1. CrGa2MoO6 in C2/c: r2SCAN+U shifted to the HSE06 gap n(589 nm) for E ⊥ bc 2.06, refractive index at 589 nm for light polarized along b 2.13, refractive index at 589 nm for light polarized along c 2.15